{"compound": "O solute atom at the [1-10]-axis Σ11 symmetric tilt CSL boundary on the (332) plane of fcc Cu", "system": "most favorable interstitial site, 1 solute per 1.20 nm² of boundary", "method": "DFT (r2SCAN)", "remark": "this method missed its lab check", "E_seg relative to an interstitial site in bulk Cu (negative if bound) [eV]": -1.00}